First-principles data

Formula  Space group  Case  Functional  Substitution energy E_sub [eV]
TaNi₉Sb₂  #123  niobium substituting for tantalum (Nb_{Ta}), 1 out of 4  SOGGA  0.26